Relaxed structures from a DFT study of In on Si's site near the interface of amorphous SiO2 on amorphous InGaZnO4 (model 2)

They can include metastable forms and reference structures, such as a clean host or a free molecule. Learned potentials proposed many of the starting structures, and made any amorphous part.

A periodic cell (Ga20In21O150Si34Zn20, net moment 1 μB), relaxed in r2SCAN:
245
Lattice="11 0 0 0 11 0 0 0 26.7144" pbc="T T T"
O 6.979 1.459 0.12
In 8.449 5.787 0.11
In 0.002 9.022 0.104
O 3.49 9.028 0.198
Zn 9.007 1.145 0.255
Zn 10.714 3.494 0.649
O 7.231 3.974 0.556
O 6.761 6.948 0.73
O 6.752 9.504 0.943
Zn 5.889 0.218 1.018
O 9.729 10.528 1.014
Ga 2.537 10.498 1.179
Zn 2.628 7.533 1.256
O 9.7 7.768 1.27
O 3.964 6.245 1.703
O 4.221 0.049 1.83
O 9.509 2.389 1.812
Zn 2.332 2.532 1.773
O 1.407 9.156 1.857
O 1.003 4.054 2.042
O 9.092 5.306 2.108
O 1.61 0.835 2.218
In 8.467 9.219 2.264
Zn 10.702 6.556 2.366
Zn 10.54 0.717 2.483
In 7.873 3.434 2.599
In 5.735 6.666 2.569
O 3.538 3.328 2.969
O 1.484 6.819 2.956
In 2.846 5.242 3.206
O 6.578 1.985 3.354
O 7.466 7.637 3.463
Ga 4.546 10.262 3.502
O 6.741 5.072 3.646
O 8.918 10.807 3.55
Ga 1.597 8.578 3.677
O 3.499 8.765 3.732
In 0.044 3.612 3.826
Ga 8.487 5.979 3.848
O 6.346 10.184 3.788
Zn 4.8 2.389 4.044
Zn 1.887 0.831 4.317
O 0.127 1.641 4.283
Ga 7.348 0.664 4.432
O 9.123 4.078 4.42
O 4.429 6.271 4.422
O 10.061 6.742 4.429
O 3.837 0.63 4.522
O 0.878 10.013 4.649
O 1.523 4.648 5.092
Zn 6.867 8.676 5.129
Zn 10.049 0.087 5.179
Ga 5.71 5.157 5.335
Ga 3.696 7.722 5.462
O 4.542 3.655 5.605
O 1.764 7.779 5.563
O 8.6 1.356 5.656
O 5.003 9.023 5.973
Ga 2.742 3.623 6.144
In 0.218 6.341 6.143
O 6.623 6.751 6.14
O 8.3 9.572 6.094
O 6.144 0.983 6.258
O 2.322 1.81 6.295
In 9.003 3.265 6.425
O 7.008 4.243 6.422
In 4.283 0.077 6.539
Ga 1.054 9.493 6.49
O 3.946 6.681 7.04
O 10.952 10.988 6.965
O 9.514 5.336 7.134
Zn 7.824 0.41 7.296
Zn 6.108 2.709 7.284
Ga 7.698 5.811 7.345
O 2.659 9.893 7.276
Ga 0.855 1.507 7.436
O 10.851 3.043 7.439
Zn 5.528 7.766 7.502
O 10.836 8.334 7.466
Ga 9.014 8.848 7.586
O 2.76 4.126 7.903
O 8.012 2.299 8.129
O 1.035 6.12 8.207
Ga 2.933 5.961 8.364
O 8.152 7.428 8.386
O 4.362 0.649 8.604
Zn 10.994 4.518 8.704
O 8.343 10.154 8.775
Zn 3.292 2.534 8.9
O 5.349 3.087 9.016
O 5.372 8.787 9.044
O 1.619 1.466 9.117
O 7.144 5.261 9.091
In 3.48 9.748 9.196
Ga 0.625 7.842 9.254
O 2.535 7.782 9.573
Ga 8.575 2.737 9.8
O 4.101 5.77 9.823
Ga 8.673 6.193 9.841
Ga 5.592 4.673 9.928
O 0.504 9.612 10.049
Zn 9.832 10.589 9.975
O 9.913 1.527 10.204
O 9.463 4.413 10.154
O 10.28 7.108 10.255
In 7.001 8.954 10.282
In 5.214 1.351 10.445
Ga 0.648 2.031 10.551
O 1.013 3.858 10.82
O 3.651 2.685 10.89
O 7.31 2.186 11.059
Ga 3.629 7.125 11.132
O 3.451 10.654 11.076
O 7.831 7.133 11.208
O 6.079 10.634 11.302
O 8.727 9.75 11.479
Ga 2.699 3.975 11.686
O 5.808 4.787 11.77
O 5.252 7.89 11.825
In 1.524 10.173 11.791
Zn 10.562 4.694 11.929
O 0.873 1.157 12.134
O 2.922 5.758 12.247
In 7.685 0.441 12.335
In 9.6 7.964 12.276
O 2.668 8.335 12.316
Zn 6.805 3.394 12.622
In 4.384 9.673 12.72
In 6.606 6.454 12.798
O 10.742 6.325 12.867
Zn 1.387 7.163 13.243
O 6.223 1.771 13.409
O 0.246 9.088 13.351
O 10.229 3.33 13.497
O 2.491 3.55 13.469
O 7.985 4.694 13.497
O 8.073 7.641 13.847
O 2.329 10.589 13.849
O 8.77 0.52 13.979
In 0.96 2.121 13.959
O 5.462 10.466 14.233
In 3.377 5.236 14.289
O 5.166 6.435 14.443
Si 9.086 3.989 14.477
Si 1.048 9.923 14.543
Si 5.581 1.002 14.692
O 0.057 0.132 15.044
O 4.162 1.722 15.022
O 2.094 6.627 15.165
Si 9.432 10.893 15.263
O 8.256 2.965 15.429
Si 8.097 8.065 15.414
O 9.062 9.35 15.54
O 9.856 4.914 15.554
O 1.715 2.555 15.79
Si 5.19 7.437 15.763
O 6.538 8.29 15.842
O 3.889 8.4 15.782
O 1.315 9.012 15.838
O 6.484 1.163 16.042
Si 3.275 2.558 16.054
O 3.96 4.142 16.118
Si 2.388 7.869 16.197
Si 7.879 1.83 16.515
O 8.626 6.965 16.455
O 9.057 0.728 16.59
Si 9.563 5.734 16.904
O 4.955 6.436 17.014
Si 4.721 4.902 17.412
O 3.532 2.079 17.565
O 6.154 4.264 17.681
O 10.901 6.095 17.682
O 2.313 7.632 17.791
O 7.824 2.415 18.023
O 1.172 0.848 18.148
O 8.706 4.912 18.105
Si 7.486 3.903 18.523
Si 2.428 1.771 18.683
O 3.787 4.809 18.7
O 10.522 9.781 18.745
Si 0.17 0.19 19.227
O 1.699 3.066 19.296
Si 2.311 7.986 19.371
O 3.062 9.384 19.647
In 10.438 5.905 19.655
O 3.318 1.002 19.801
O 9.988 1.062 19.93
O 9.308 7.548 19.943
O 0.807 7.959 20.05
Si 10.322 8.771 20.03
O 7.291 3.993 20.123
Si 3.77 5.408 20.215
O 3.123 6.866 20.169
Si 2.738 10.695 20.543
O 1.132 10.845 20.521
Si 1.512 3.649 20.798
O 5.264 5.502 20.771
O 0.2 4.558 20.868
O 2.875 4.458 21.146
O 7.289 8.717 21.268
O 9.906 9.77 21.275
Si 9.52 0.388 21.353
Si 6.446 4.596 21.388
O 7.908 0.371 21.543
O 1.433 2.41 21.831
O 3.257 10.62 22.042
O 5.786 3.384 22.249
O 7.347 5.546 22.291
Si 7.309 10.026 22.264
O 10.199 1.206 22.573
O 5.734 10.062 22.554
Si 0.52 1.992 23.086
Si 4.406 10.729 23.153
O 9.609 5.09 23.386
O 8.811 7.501 23.384
O 4.823 1.24 23.517
Si 8.268 5.982 23.548
Si 5.271 2.779 23.645
O 8.134 9.955 23.661
O 0.263 3.301 23.986
O 1.343 1.057 24.121
O 3.927 3.505 24.238
O 1.012 5.8 24.305
Si 10.764 4.759 24.433
Si 8.953 8.754 24.392
O 3.846 9.957 24.448
O 6.456 2.96 24.755
O 3.171 7.35 24.85
O 10.427 9.123 24.856
O 7.581 5.752 24.964
Si 2.038 6.326 25.439
Si 3.962 8.665 25.415
O 5.551 8.344 25.474
Si 1.185 1.232 25.724
Si 3.452 3.537 25.783
O 8.145 8.381 25.771
O 10.219 4.776 25.989
O 2.766 4.967 26.061
O 10.771 1.821 26.231
O 2.354 2.365 26.262
Si 6.37 2.936 26.381
O 1.518 10.793 26.365
Si 6.738 8.303 26.544
O 1.252 7.109 26.617
O 4.757 3.135 26.701

A periodic cell (Ga20In21O150Si34Zn20, charge +1), relaxed in r2SCAN:
245
Lattice="11 0 0 0 11 0 0 0 26.7144" pbc="T T T"
O 3.577 9.057 0.049
O 7.009 1.359 0.122
In 8.447 5.656 0.09
In 0.086 8.964 0.109
Zn 9.032 1.085 0.264
O 7.261 3.873 0.536
Zn 10.751 3.438 0.657
O 6.834 6.864 0.731
O 6.863 9.425 0.905
Zn 5.943 0.099 1.019
O 9.806 10.485 1.002
Ga 2.604 10.491 1.126
Zn 2.756 7.553 1.21
O 9.803 7.754 1.304
O 4.04 6.239 1.685
O 9.534 2.345 1.79
Zn 2.365 2.523 1.79
O 1.536 9.116 1.811
O 4.275 10.984 1.823
O 1.028 4.04 2.039
O 9.119 5.268 2.095
O 1.664 0.807 2.179
In 8.561 9.186 2.277
Zn 10.772 6.485 2.35
Zn 10.595 0.702 2.467
In 7.924 3.402 2.613
In 5.798 6.654 2.583
O 1.541 6.804 2.946
O 3.577 3.327 2.972
In 2.904 5.248 3.197
O 6.617 1.975 3.363
O 7.525 7.622 3.462
Ga 4.588 10.242 3.519
O 8.965 10.807 3.535
O 6.791 5.058 3.656
Ga 1.655 8.556 3.655
O 3.553 8.738 3.734
Ga 8.541 5.959 3.841
O 6.394 10.172 3.774
In 0.107 3.614 3.857
Zn 4.844 2.384 4.049
O 0.18 1.629 4.249
Zn 1.935 0.81 4.295
Ga 7.395 0.65 4.425
O 9.171 4.064 4.422
O 4.473 6.264 4.428
O 10.12 6.705 4.421
O 3.882 0.623 4.517
O 0.926 9.996 4.612
O 1.574 4.66 5.091
Zn 6.907 8.666 5.129
Zn 10.086 0.099 5.164
Ga 5.757 5.161 5.341
Ga 3.737 7.718 5.469
O 4.597 3.65 5.609
O 1.804 7.779 5.568
O 8.635 1.37 5.651
O 5.037 9.036 5.967
Ga 2.792 3.624 6.123
O 8.347 9.58 6.066
In 0.257 6.353 6.158
O 6.644 6.778 6.15
O 6.174 0.998 6.273
O 2.353 1.82 6.258
In 9.023 3.29 6.434
O 7.042 4.271 6.446
In 4.322 0.085 6.549
Ga 1.102 9.502 6.466
O 0 0.003 6.931
O 3.981 6.7 7.065
O 9.535 5.377 7.164
Zn 7.856 0.448 7.289
Zn 6.124 2.732 7.303
O 2.694 9.912 7.276
Ga 0.883 1.539 7.395
O 10.886 3.085 7.422
Ga 7.715 5.851 7.361
Zn 5.541 7.811 7.522
O 10.882 8.36 7.472
Ga 9.065 8.876 7.561
O 2.806 4.125 7.88
O 8.021 2.338 8.13
O 1.074 6.152 8.235
Ga 2.957 5.943 8.357
O 8.163 7.495 8.4
O 4.386 0.691 8.624
Zn 0.004 4.553 8.728
O 8.409 10.2 8.745
Zn 3.333 2.546 8.889
O 1.651 1.491 9.073
O 5.399 3.103 9.064
O 7.124 5.341 9.106
O 5.378 8.857 9.053
In 3.461 9.822 9.22
Ga 0.649 7.893 9.277
O 2.558 7.854 9.62
Ga 8.577 2.782 9.8
Ga 5.589 4.713 9.942
O 4.047 5.75 9.87
Ga 8.677 6.243 9.86
Zn 9.917 10.642 9.94
O 9.934 1.581 10.12
O 0.579 9.668 10.074
O 9.439 4.464 10.18
In 7.089 9.023 10.181
O 10.278 7.179 10.261
In 5.201 1.383 10.507
Ga 0.661 2.1 10.469
O 0.992 3.937 10.748
O 3.629 2.742 10.89
O 7.364 2.205 11.104
Ga 3.568 7.191 11.137
O 3.473 10.752 11.114
O 7.812 7.197 11.213
O 6.13 10.638 11.308
O 8.789 9.827 11.44
Ga 2.678 4.078 11.62
O 5.819 4.798 11.792
O 5.212 7.862 11.802
In 1.54 10.271 11.872
O 0.814 1.231 12.046
Zn 10.566 4.717 11.968
O 2.813 5.866 12.229
In 7.751 0.476 12.34
In 9.552 8.017 12.284
O 2.671 8.483 12.415
In 4.536 9.688 12.611
Zn 6.806 3.405 12.664
In 6.548 6.477 12.792
O 10.687 6.375 12.884
Zn 1.314 7.284 13.226
O 6.158 1.749 13.348
O 2.42 3.65 13.402
O 0.168 9.145 13.372
O 10.269 3.355 13.537
O 7.95 4.633 13.65
O 7.963 7.657 13.847
In 1.057 2.089 13.917
O 1.915 10.973 14.025
O 8.175 10.899 14.196
In 3.247 5.323 14.269
O 5.086 10.576 14.318
Si 9.106 3.91 14.548
O 5.027 6.51 14.459
Si 5.41 1.105 14.647
Si 0.759 10.043 14.633
O 4.053 1.977 14.908
O 1.927 6.688 15.144
O 10.621 0.071 15.165
O 8.416 2.699 15.399
Si 7.88 7.966 15.432
Si 9.082 10.615 15.456
O 9.776 4.83 15.73
O 1.624 2.704 15.787
Si 5.029 7.515 15.774
O 6.354 8.412 15.784
O 9.012 9.036 15.836
O 3.711 8.443 15.855
O 1.17 9.098 15.874
O 6.25 1.355 16.027
Si 3.187 2.711 16.029
O 3.827 4.3 16.163
Si 2.203 7.913 16.184
O 8.086 6.667 16.376
Si 7.726 1.758 16.523
O 8.621 0.441 16.759
Si 9.272 5.75 16.939
O 4.886 6.548 17.072
Si 4.67 5.003 17.423
O 3.498 2.165 17.509
O 6.116 4.335 17.575
O 10.424 6.532 17.746
O 2.064 7.537 17.768
O 7.732 2.435 18
O 1.131 0.955 18.176
O 8.621 4.912 18.268
Si 7.341 3.889 18.521
Si 2.434 1.854 18.654
O 3.855 4.862 18.794
O 10.463 9.942 18.937
Si 0.196 0.353 19.329
O 1.721 3.143 19.307
Si 2.165 7.965 19.311
O 2.874 9.395 19.459
O 3.358 1.022 19.702
In 10.226 5.982 19.658
O 10.065 1.238 20.09
O 7.044 3.963 20.091
O 0.622 7.929 20.076
O 3.019 6.925 20.164
Si 3.724 5.486 20.29
Si 10.405 9.037 20.279
Si 2.811 10.698 20.43
O 9.137 7.95 20.459
O 1.214 10.94 20.564
Si 1.439 3.74 20.788
O 0.115 4.659 20.787
O 7.839 8.502 20.917
O 5.175 5.597 20.964
O 2.772 4.563 21.194
Si 6.361 4.595 21.428
O 7.982 0.254 21.498
Si 9.572 0.566 21.503
O 10.145 9.99 21.555
O 1.32 2.496 21.806
O 3.536 10.476 21.816
Si 7.577 9.775 22.084
O 7.45 5.47 22.209
O 5.975 9.667 22.22
O 5.766 3.37 22.283
O 10.1 1.452 22.733
Si 4.728 10.48 22.899
O 5.237 0.974 23.245
Si 0.548 2.084 23.157
O 9.647 4.874 23.414
O 8.955 7.307 23.375
Si 8.329 5.813 23.538
O 8.246 9.717 23.546
Si 5.369 2.543 23.603
O 1.338 1.024 24.086
O 0.524 3.366 24.119
O 3.934 3.058 24.192
O 4.104 9.787 24.205
O 0.996 5.893 24.286
Si 9.072 8.577 24.378
Si 10.838 4.77 24.482
O 6.503 2.807 24.741
O 3.27 7.289 24.771
O 10.526 8.996 24.842
O 7.586 5.614 24.921
Si 4.091 8.596 25.31
Si 2.132 6.289 25.381
O 5.664 8.225 25.45
Si 1.191 1.182 25.706
Si 3.485 3.384 25.713
O 8.241 8.23 25.74
O 2.861 4.865 25.845
O 10.278 4.781 26.025
O 10.773 1.78 26.194
O 2.36 2.291 26.276
O 1.542 10.74 26.323
Si 6.399 2.827 26.371
Si 6.835 8.207 26.532
O 1.399 7.042 26.607
O 4.788 3.057 26.663

A periodic cell (Ga20In21O150Si34Zn20, net moment 1 μB), relaxed in r2SCAN:
245
Lattice="11 0 0 0 11 0 0 0 26.7144" pbc="T T T"
O 4.769 3.141 0.001
O 6.995 1.468 0.128
In 8.457 5.787 0.097
In 0.019 9.036 0.101
O 3.511 9.04 0.197
Zn 9.023 1.161 0.255
Zn 10.735 3.508 0.647
O 7.243 3.983 0.561
O 6.772 6.949 0.723
O 6.78 9.509 0.938
Zn 5.906 0.217 1.012
O 9.749 10.546 1.01
Ga 2.556 10.512 1.175
Zn 2.648 7.549 1.258
O 9.724 7.793 1.28
O 3.986 6.261 1.706
O 4.242 0.058 1.83
O 9.529 2.407 1.809
Zn 2.348 2.549 1.776
O 1.428 9.171 1.857
O 1.022 4.072 2.04
O 9.109 5.326 2.102
O 1.633 0.848 2.216
In 8.492 9.241 2.267
Zn 10.726 6.572 2.36
Zn 10.564 0.738 2.477
In 7.898 3.454 2.602
In 5.758 6.683 2.57
O 3.544 3.339 2.988
O 1.505 6.836 2.956
In 2.867 5.26 3.206
O 6.603 2.01 3.363
O 7.488 7.655 3.459
Ga 4.572 10.275 3.503
O 8.941 10.834 3.547
O 6.766 5.093 3.65
Ga 1.62 8.595 3.676
O 3.524 8.778 3.732
In 0.069 3.633 3.828
Ga 8.514 6.002 3.845
O 6.374 10.204 3.786
Zn 4.824 2.403 4.047
Zn 1.917 0.852 4.313
O 0.15 1.66 4.274
Ga 7.375 0.687 4.435
O 9.15 4.106 4.424
O 4.451 6.286 4.428
O 10.087 6.763 4.433
O 3.871 0.641 4.527
O 0.906 10.033 4.646
O 1.545 4.677 5.09
Zn 6.894 8.694 5.126
Zn 10.074 0.11 5.172
Ga 5.738 5.179 5.337
Ga 3.717 7.737 5.463
O 4.576 3.672 5.607
O 1.788 7.797 5.565
O 8.631 1.391 5.655
O 5.028 9.041 5.967
Ga 2.77 3.643 6.123
O 6.641 6.786 6.146
O 8.339 9.589 6.073
In 0.239 6.363 6.154
O 6.177 1.002 6.263
O 2.334 1.837 6.252
In 9.027 3.31 6.433
O 7.029 4.277 6.434
In 4.324 0.083 6.543
Ga 1.085 9.52 6.486
O 10.979 0.015 6.957
O 3.97 6.707 7.052
O 9.525 5.388 7.155
Zn 7.868 0.454 7.293
Zn 6.133 2.733 7.29
O 2.69 9.91 7.276
Ga 0.874 1.549 7.398
O 10.883 3.097 7.433
Ga 7.709 5.852 7.355
Zn 5.538 7.804 7.511
O 10.872 8.359 7.47
Ga 9.055 8.874 7.564
O 2.796 4.132 7.885
O 8.029 2.342 8.123
O 1.074 6.15 8.22
Ga 2.963 5.955 8.361
O 8.159 7.491 8.409
O 4.397 0.668 8.613
O 8.409 10.197 8.748
Zn 0.053 4.536 8.755
Zn 3.348 2.547 8.884
O 5.398 3.087 9.044
O 5.39 8.833 9.049
O 1.669 1.49 9.061
O 7.145 5.316 9.096
In 3.478 9.791 9.21
Ga 0.661 7.874 9.268
O 2.575 7.814 9.61
Ga 8.596 2.76 9.796
Ga 5.608 4.688 9.932
O 4.078 5.737 9.852
Ga 8.7 6.212 9.851
Zn 9.931 10.613 9.937
O 9.953 1.556 10.109
O 0.606 9.648 10.051
O 9.461 4.437 10.176
O 10.295 7.155 10.248
In 7.103 8.972 10.187
In 5.215 1.346 10.494
Ga 0.68 2.072 10.468
O 1.019 3.912 10.736
O 3.653 2.715 10.885
O 7.369 2.165 11.078
Ga 3.608 7.15 11.139
O 3.503 10.716 11.101
O 7.846 7.153 11.214
O 6.153 10.602 11.29
O 8.815 9.778 11.429
Ga 2.701 4.044 11.63
O 5.84 4.764 11.774
O 5.261 7.824 11.789
In 1.57 10.228 11.854
O 0.847 1.188 12.028
Zn 10.582 4.664 11.976
O 2.876 5.821 12.243
In 7.773 0.439 12.32
In 9.596 7.972 12.288
O 2.71 8.439 12.391
Zn 6.796 3.354 12.645
In 4.561 9.641 12.602
In 6.602 6.426 12.797
O 10.755 6.333 12.858
O 6.172 1.697 13.335
Zn 1.374 7.235 13.26
O 10.253 3.228 13.45
O 2.433 3.608 13.401
O 0.221 9.099 13.356
O 7.98 4.571 13.59
O 8.053 7.579 13.847
In 1.078 2.033 13.912
O 1.983 10.923 13.974
O 8.261 10.897 14.161
In 3.301 5.255 14.296
O 5.192 10.488 14.296
O 5.107 6.434 14.433
Si 9.119 3.813 14.486
Si 5.451 1.026 14.641
Si 0.831 10.003 14.61
O 4.067 1.851 14.898
O 10.703 0.053 15.13
O 2.032 6.668 15.16
O 8.389 2.651 15.366
Si 8.033 7.874 15.445
Si 9.159 10.596 15.423
O 9.88 4.698 15.606
O 1.669 2.643 15.769
Si 5.126 7.44 15.753
O 6.494 8.265 15.817
O 3.84 8.416 15.783
O 9.116 9.017 15.776
O 1.278 9.072 15.835
O 6.279 1.274 16.022
Si 3.229 2.606 16.033
O 3.926 4.177 16.133
Si 2.333 7.914 16.188
O 8.371 6.614 16.378
Si 7.749 1.706 16.52
O 8.686 0.412 16.725
Si 9.51 5.59 16.889
O 4.893 6.462 17.023
Si 4.732 4.918 17.406
O 3.512 2.045 17.509
O 6.201 4.328 17.608
O 10.801 6.161 17.617
O 2.251 7.657 17.78
O 7.734 2.369 17.995
O 1.155 0.846 18.14
O 8.767 4.778 18.171
Si 7.456 3.857 18.516
Si 2.426 1.758 18.653
O 3.862 4.76 18.731
O 10.52 9.779 18.757
Si 0.169 0.187 19.233
O 1.721 3.064 19.27
Si 2.291 7.986 19.362
In 10.411 5.908 19.605
O 3.059 9.371 19.654
O 3.325 0.988 19.762
O 9.991 1.063 19.941
O 9.294 7.551 19.951
Si 10.314 8.768 20.04
O 7.202 3.954 20.103
O 3.112 6.847 20.122
O 0.796 7.953 20.059
Si 3.776 5.403 20.225
Si 2.747 10.696 20.531
O 1.141 10.85 20.521
Si 1.505 3.651 20.768
O 0.195 4.562 20.809
O 5.246 5.532 20.839
O 2.862 4.458 21.144
O 7.287 8.72 21.275
O 9.912 9.771 21.287
Si 9.525 0.389 21.364
Si 6.428 4.589 21.396
O 7.914 0.374 21.556
O 1.416 2.416 21.807
O 3.274 10.647 22.028
O 5.777 3.379 22.263
O 7.387 5.513 22.268
Si 7.316 10.028 22.272
O 10.206 1.206 22.586
O 5.742 10.072 22.563
Si 0.53 1.999 23.081
Si 4.409 10.735 23.154
O 9.642 5.1 23.378
O 8.814 7.499 23.371
O 4.823 1.24 23.548
Si 8.288 5.973 23.532
Si 5.272 2.779 23.663
O 8.142 9.95 23.669
O 0.287 3.309 23.984
O 1.361 1.069 24.116
O 3.933 3.514 24.253
O 1.038 5.805 24.311
Si 10.788 4.767 24.431
Si 8.968 8.745 24.386
O 3.837 9.947 24.434
O 6.462 2.963 24.766
O 10.442 9.113 24.85
O 7.596 5.737 24.946
O 3.2 7.342 24.864
Si 3.979 8.669 25.414
Si 2.058 6.33 25.451
O 5.573 8.367 25.469
Si 1.2 1.241 25.72
Si 3.463 3.543 25.797
O 8.168 8.361 25.768
O 10.235 4.786 25.986
O 2.776 4.971 26.083
O 10.786 1.833 26.227
O 2.368 2.368 26.269
Si 6.381 2.942 26.39
O 1.532 10.801 26.362
Si 6.759 8.307 26.541
O 1.27 7.12 26.621

A periodic cell (Ga20In21O150Si34Zn20, net moment 1 μB), relaxed in r2SCAN:
245
Lattice="11 0 0 0 11 0 0 0 26.7144" pbc="T T T"
O 4.779 3.234 0.015
In 8.431 5.783 0.044
In 0.014 9.084 0.076
Zn 9.05 1.223 0.236
O 7.002 1.49 0.191
O 3.562 9.098 0.206
Zn 10.774 3.566 0.625
O 7.269 3.986 0.558
O 6.75 6.925 0.728
O 6.828 9.504 0.923
Zn 5.912 0.182 0.971
O 9.754 10.61 1.022
Ga 2.575 10.551 1.162
Zn 2.685 7.609 1.266
O 9.769 7.884 1.33
Zn 2.4 2.58 1.732
O 3.981 6.273 1.689
O 4.262 0.099 1.831
O 9.58 2.458 1.805
O 1.451 9.223 1.854
O 1.062 4.108 2.033
O 9.116 5.37 2.075
O 1.662 0.89 2.222
Zn 10.737 6.595 2.339
In 8.503 9.268 2.284
Zn 10.599 0.777 2.458
In 7.921 3.47 2.588
In 5.754 6.675 2.566
O 1.512 6.867 2.944
O 3.543 3.345 3.014
In 2.852 5.272 3.175
O 6.637 2.046 3.404
O 7.489 7.666 3.447
Ga 4.597 10.282 3.484
O 8.975 10.88 3.547
O 6.781 5.099 3.632
Ga 1.63 8.619 3.658
O 3.542 8.79 3.72
In 0.081 3.636 3.794
Ga 8.525 6.022 3.817
O 6.405 10.215 3.763
Zn 4.84 2.408 4.035
Zn 1.945 0.885 4.308
O 0.155 1.665 4.268
O 9.168 4.105 4.402
O 4.455 6.276 4.409
O 10.092 6.77 4.426
O 3.903 0.635 4.533
Ga 7.369 0.701 4.458
O 0.902 10.047 4.639
O 1.552 4.686 5.071
Zn 6.913 8.684 5.111
Zn 10.097 0.079 5.159
Ga 5.752 5.168 5.311
Ga 3.729 7.73 5.443
O 1.803 7.807 5.544
O 4.6 3.661 5.616
O 8.68 1.359 5.672
O 5.058 9.024 5.948
O 8.388 9.567 6.023
Ga 2.781 3.654 6.097
In 0.252 6.353 6.131
O 6.649 6.767 6.118
O 6.229 0.979 6.234
O 2.33 1.849 6.199
In 9.056 3.317 6.413
O 7.056 4.259 6.391
In 4.37 0.043 6.533
Ga 1.105 9.502 6.474
O 10.993 0.01 6.928
O 3.977 6.693 7.027
O 9.539 5.379 7.132
Zn 6.143 2.734 7.249
Zn 7.901 0.45 7.314
Ga 7.726 5.838 7.32
O 2.712 9.897 7.255
Ga 0.888 1.549 7.361
O 10.899 3.091 7.417
O 10.885 8.344 7.439
Zn 5.556 7.768 7.492
Ga 9.065 8.848 7.535
O 2.811 4.116 7.866
O 8.025 2.339 8.097
O 1.086 6.125 8.185
Ga 2.978 5.946 8.347
O 8.16 7.471 8.374
O 4.431 0.629 8.588
O 8.416 10.168 8.717
Zn 3.386 2.518 8.836
Zn 0.092 4.508 8.764
O 1.709 1.463 9.005
O 5.415 3.049 9.008
O 7.159 5.285 9.049
O 5.402 8.8 9.023
Ga 0.674 7.838 9.235
In 3.492 9.749 9.193
O 2.592 7.762 9.578
Ga 8.606 2.718 9.783
O 4.102 5.697 9.828
Ga 8.713 6.17 9.815
Ga 5.634 4.649 9.9
Zn 9.932 10.571 9.928
O 9.98 1.519 10.008
O 0.622 9.615 9.993
O 9.464 4.395 10.156
O 10.299 7.123 10.198
In 7.105 8.922 10.177
Ga 0.701 2.023 10.411
In 5.216 1.294 10.501
O 1.026 3.866 10.685
O 3.662 2.673 10.824
O 7.388 2.101 11.064
Ga 3.628 7.092 11.13
O 3.512 10.668 11.081
O 7.853 7.103 11.173
O 6.145 10.545 11.273
O 8.814 9.733 11.393
Ga 2.71 4.001 11.579
O 5.89 4.691 11.726
O 5.277 7.771 11.778
In 1.571 10.166 11.809
O 0.827 1.124 11.963
Zn 10.569 4.589 11.962
O 2.893 5.754 12.225
In 7.745 0.376 12.319
In 9.606 7.919 12.257
O 2.714 8.377 12.347
In 4.548 9.574 12.609
Zn 6.826 3.295 12.658
In 6.631 6.348 12.765
O 10.77 6.274 12.791
Zn 1.403 7.131 13.217
O 6.097 1.665 13.305
O 2.477 3.49 13.328
O 0.221 9.041 13.28
O 10.271 3.189 13.431
O 8.009 4.51 13.584
In 1.07 1.963 13.848
O 8.087 7.505 13.796
O 1.975 10.86 13.907
O 8.268 10.816 14.128
In 3.316 5.1 14.296
O 5.223 10.435 14.27
O 5.151 6.245 14.373
Si 9.157 3.775 14.502
Si 0.832 9.925 14.546
Si 5.42 0.978 14.638
O 4.002 1.709 14.966
O 2.046 6.548 15.089
O 10.708 10.957 15.096
O 8.439 2.584 15.351
Si 8.042 7.78 15.401
Si 9.162 10.507 15.395
O 9.914 4.675 15.607
O 3.885 8.285 15.574
O 1.593 2.617 15.691
Si 5.153 7.291 15.663
O 6.49 8.163 15.72
O 9.121 8.926 15.739
O 1.319 8.969 15.73
O 6.294 1.249 15.979
Si 3.125 2.474 16.073
Si 2.392 7.824 16.071
O 3.885 4.018 16.16
O 8.322 6.518 16.334
Si 7.773 1.637 16.497
O 8.674 0.317 16.685
Si 9.487 5.542 16.914
O 4.889 6.325 16.933
Si 4.754 4.787 17.377
O 3.214 1.839 17.534
O 6.22 4.193 17.546
O 10.707 6.276 17.604
O 2.42 7.63 17.652
O 7.761 2.254 17.984
O 8.748 4.679 18.096
O 0.802 0.788 18.382
Si 7.486 3.758 18.479
Si 2.13 1.714 18.727
O 3.932 4.624 18.728
O 1.583 3.138 19.226
Si 2.587 7.963 19.238
O 9.868 9.901 19.269
O 3.134 9.46 19.524
Si 10.904 0.125 19.577
In 10.728 6.372 19.64
O 3.717 6.98 19.828
O 3.034 1.04 19.887
O 1.242 7.675 20.032
O 7.2 3.833 20.06
Si 3.866 5.423 20.149
O 10.003 1.249 20.367
O 9.406 7.597 20.534
Si 2.629 10.62 20.536
Si 9.216 9.161 20.607
O 1.025 10.576 20.62
Si 1.362 3.828 20.683
O 0.028 4.682 20.696
O 5.257 5.352 20.919
O 7.624 9.386 20.946
O 2.672 4.758 20.988
Si 6.493 4.455 21.383
Si 9.464 0.735 21.821
O 1.363 2.636 21.806
O 9.819 10.117 21.849
O 7.845 0.765 22.039
O 3.192 10.568 22.029
O 7.466 5.409 22.217
O 5.872 3.26 22.284
Si 7.263 10.24 22.289
O 5.678 10.102 22.433
O 10.176 1.621 22.961
Si 4.362 10.725 23.099
Si 0.647 2.26 23.185
O 9.693 5.033 23.421
O 8.811 7.446 23.376
O 4.75 1.226 23.538
Si 8.319 5.896 23.497
Si 5.29 2.728 23.668
O 7.881 9.815 23.743
O 1.478 1.21 24.115
O 0.631 3.54 24.169
O 3.979 3.535 24.25
O 0.99 6.071 24.316
Si 8.892 8.714 24.374
O 3.865 9.968 24.433
Si 10.865 4.914 24.483
O 6.464 2.879 24.793
O 7.585 5.644 24.893
O 3.257 7.387 24.883
O 10.332 9.213 24.855
Si 2.075 6.432 25.449
Si 4.024 8.716 25.419
O 5.611 8.396 25.474
Si 1.246 1.306 25.714
Si 3.479 3.605 25.779
O 8.198 8.214 25.796
O 10.292 4.914 26.034
O 2.739 5.018 26.024
O 10.819 1.891 26.211
O 2.415 2.412 26.315
Si 6.379 2.949 26.407
O 1.541 10.852 26.351
Si 6.779 8.282 26.55
O 1.307 7.219 26.639
